Simulation summary

DFT-r2SCAN run on Sc4ZnGa (space group I422) finished: net moment = 0.4 μB per atom
DFT-r2SCAN run on rhombohedral Y2Fe6Co9Al2 (space group R-3m) finished: net moment = 1.6 μB per atom